DFT results

| formula | symmetry | method | DFT-RPBE adsorption energy E_ads of H [eV] |
|---|---|---|---|
| MgBe2N2(10-11) surface | #164 | RPBE | 1.77 |